{"compound": "Sr3Cu4Zn4", "space_group": "Immm", "system": "(110)-oriented surface", "method": "r2SCAN", "WF [eV]": 2.69}
{"compound": "AgZn2InS4", "space_group": "I-42m", "method": "perturbation theory (r2SCAN)", "AMSET input high-frequency relative permittivity": 6.0}
{"compound": "α-La2W2O9", "system": "(100)-oriented surface", "method": "r2SCAN", "surface energy σ [J m⁻²]": 0.61}
{"compound": "NaLaNb4O12", "space_group": "I4/mmm", "system": "(001)-oriented surface", "method": "r2SCAN+rVV10", "surface energy σ [J m⁻²]": 1.12}
{"compound": "Sr2FeO3", "space_group": "Immm", "method": "r2SCAN with the gap of HSE06, with independent particles", "film extinction coefficient at 248 nm": 0.79, "Re(ñ) of the film at 248 nm": 2.45}
{"compound": "V2P", "space_group": "Pnma", "method": "r2SCAN, at 300 K with vibrations", "vibrationally corrected r²SCAN volume at 300 K [Å3/atom]": 12.67}
{"compound": "MgP4", "space_group": "P2_1/c", "system": "(100)-oriented surface", "method": "r2SCAN", "surface energy σ [J m⁻²]": 0.72}
{"compound": "Tl4SiS4", "space_group": "Cc", "system": "(10-1)-oriented surface", "method": "r2SCAN+rVV10", "surface energy σ [J m⁻²]": 0.25}
{"compound": "CdGa10O16", "space_group": "R3m", "method": "HSE06", "calculated band gap including spin-orbit coupling [eV]": 3.65}
{"compound": "Mn3Zn11", "space_group": "Immm", "system": "(001)-oriented surface", "method": "r2SCAN", "surface energy σ [J m⁻²]": 1.01}
{"compound": "SrSmCoO4", "space_group": "I4mm", "method": "r2SCANh", "enthalpy of formation [eV/atom]": -2.75}
{"compound": "V6MnGe", "space_group": "Pm-3", "method": "r2SCAN", "shear modulus of elasticity [GPa]": 102, "elastic modulus (E) [GPa]": 254}
{"compound": "Ruddlesden–Popper Ba3Zr2O7", "method": "HSE06", "calculated E_gap [eV]": 4.71}
{"compound": "Nd3TmO6", "space_group": "R-3", "method": "HSE06", "κL along the highest-κL direction (BTE, HSE06, 300 K) [W/m·K]": 10.09}
{"compound": "DyNi6Si4", "space_group": "P-6m2", "method": "r2SCAN", "width of the hyperbolic energy window [eV]": 0.00, "CIE 1976 a,b chroma": 6, "L*": 75, "a*": -1, "b* value": 6, "minimum plasma energy over polarizations [eV]": 3.11}
{"compound": "Sr4CaTe5", "space_group": "I4/m", "method": "r2SCAN+rVV10", "enthalpy of formation [eV/atom]": -2.01}